{"compound": "Al6SbAsTe4", "space_group": "C2/m", "method": "LDA", "remark": "doubtful: it includes the strain energy of another functional's geometry", "energy relative to the composition-weighted average of Al3SbTe2 and Al3AsTe2 in their Immm forms [meV atom⁻¹]": 2.199}